{"formula": "wurtzite cadmium telluride(11-20) surface", "sg": "P63mc", "case": "t_film = 11.7 Å", "experiment": "CdTe (F-43m): ionisation energy 5.72 eV", "xc": "HSE06@PBE", "VBM depth below vacuum [eV]": 5.80}